Calculated properties

We ran PBEsol+D3(BJ) on In3GaSe4 (P3m1) (remark: doubtful: the gap is so narrow that the bands may be inverted) and found that its electron effective mass is 0.06 electron masses. We ran LDA on Ta4Co7Cu (C2/m) (+1% biaxial strain in the (100) plane) and found that its density of states within about 0.4 eV of the Fermi level is 1.353 states/eV per atom. When Mg3Cu2P2S (P4/mmm) is calculated with PBEsol, the formation energy is -0.6 eV per atom. We ran PBEsol on K3Ca2SbO6 (Fddd) and found that its longest distance from K to its first shell of neighbours is 2.850 Å. When Li4NbCu3O8 (C2/m) (+4.5% biaxial strain in the (001) plane) is calculated with MACE-MPA-0 (machine-learned potential), the volume is 11 Å³ per atom. When WC-type hafnium nitride is calculated with MS2, the density of states within about 0.2 eV of the Fermi level is 0.745 states/eV per atom, the mean Fermi velocity is 3.503 10⁵ m/s and the energy relative to the rocksalt structure is 392.1 meV/atom. We ran HSE06@PBE on hexagonal lead zinc selenide PbZnSe2 (P6_3mc, No. 186) and found that its calculated smallest direct gap is 1.650 eV. When cubic barium tellurate (BaTeO4) (F-43m, No. 216) is calculated with PBEsol, the calculated smallest direct gap is 2.132 eV.